C20H24N2O14Rb2 (1-11) (P-1, No. 2), outermost layer H (out of HO2), subsurface half a plane of H, HO, HO, 2 O (out of HO2) and H, from the bulk band edges; DFT-HSE06; VBM depth below vacuum: 6.0 eV
GdB3O6 (gadolinium metaborate) (C2/c, No. 15), (10-1) surface plane, outermost layer 2 O, subsurface B, from the bulk band edges; DFT-r2SCAN; VBM depth below vacuum: 7.0 eV
Y3CuGeS7 (10-10) (P63, No. 173), outermost layer S, subsurface S and Y, from the bulk band edges; DFT-HSE06; VBM depth below vacuum: 6.3 eV
LuAlO3 (Pnma), (001) surface, ending in 2 O over O, from the bulk band edges; DFT-r2SCAN; VBM depth below vacuum: 6.9 eV
Y2CoRuO6 (010) (P21/c, No. 14), outermost layer 2 O, subsurface Y, from the bulk band edges; r2SCAN+U; VBM depth below vacuum: 4.7 eV
GdTaO4 (gadolinium orthotantalate) (P2/c, No. 13), (001) surface plane, outermost layer O, subsurface O and GdTa, from the bulk band edges; DFT-r2SCAN; VBM depth below vacuum: 7.8 eV
Na2Te (Fm-3m), (110) surface, ending in half a plane of Na2Te over Na2Te, from the bulk band edges; r2SCAN+rVV10; VBM depth below vacuum: 4.9 eV
ordered Sr0.5Ca0.5O2 (100) (C2/m, No. 12), outermost layer O, subsurface O and SrCa, from the bulk band edges; DFT-r2SCAN; VBM depth below vacuum: 4.7 eV